Calculated properties

r²SCAN predicts that Ba3As2O6 in P-1, No. 2 has an electron density-of-states effective mass of 3.8 m0, an effective density of states at the conduction band edge at 300 K of 1.9e+20 cm^-3, an energy difference between the first and second conduction bands of 0.08 eV, a hole effective mass mh* of 12 m0, a valence-band density-of-states effective mass of 7.1 m0 and a Nv at 300 K of 4.8e+20 cm^-3.

r²SCAN gives NiRhB in C2/m, No. 12 a calculated E_gap of 0.00 eV.

r²SCAN+U shifted to the HSE06 gap predicts that Fe2P2O7·2H2O in P21/c has a refractive index n at 49° from [100] (λ = 589 nm) of 1.66, a n (E ∥ b, λ = 589 nm) of 1.67 and a n (λ = 589 nm, E at 11° to c) of 1.67.

r²SCAN gives Na2ReF6 in P4_2/mnm, No. 136 a volume of 14.1 Å³/atom.

r²SCAN gives SrHg2 in P6/mmm, No. 191 an elastic modulus c11 of 78.9 GPa, an elastic modulus c12 of 41.5 GPa, an elastic modulus c13 of 21.3 GPa, an elastic modulus c33 of 38.8 GPa and an elastic modulus c44 of 12.2 GPa.

r²SCAN gives Y2PdSn6 in Cmmm a worst-axis resistivity scaling figure of merit ρ0 × λ of 40.5 ×10⁻¹⁶ Ω m².

r²SCAN gives Sc6Ge2Te3S in C2/m, No. 12 a 5s orbital population per Te atom (occupied states) of 1.7, a centre of gravity of the occupied Te 5s states with respect to the Fermi energy of -12.32 eV, a 5p orbital population per Te atom (occupied states) of 4.7, a centre of gravity of the occupied Te 5p states with respect to the Fermi energy of -3.92 eV, a 3p orbital population per S atom (occupied states) of 4.8 and a centre of gravity of the occupied S 3p states with respect to the Fermi energy of -5.34 eV.

r²SCAN predicts that Mg4IrPtGe2 in P-6m2 has a CIELAB lightness L* of 75, an a* of 1, a b* value of 2 and a C* value in CIELAB color space of 3.

HSE06 gives C9H9BrCuN5 in P-1, No. 2 a calculated E_gap of 3.59 eV.

r²SCAN+U+rVV10 predicts that KScVCl6 in P-31c has an effective mass of electrons in the (001) plane of 22 m0.

r²SCAN+rVV10 gives Nb2PdSe4S2 in C2/m, No. 12 an unscreened free-carrier plasma energy ħω_p of 2.07 eV, a minimum principal-axis bare plasma energy ħω_p,min of 0.46 eV, an energy of the lowest plasmon mode of 20.66 eV, a solar absorptance of an opaque sample of 62 %, a daylight transmittance of a 10 nm film of 38 % and a spectral width of the hyperbolic regime of 0.06 eV.

r²SCAN gives LiAg2PO4 in I-4, No. 82 an EFG tensor eigenvalue Vzz for O of 8.20 ×10²¹ V/m², an asymmetry parameter η of the O EFG tensor of 0.08, a magnitude of the O quadrupole coupling constant of 5.08 MHz and a position of the highest-frequency peak in the oxygen NQR spectrum of 1.52 MHz.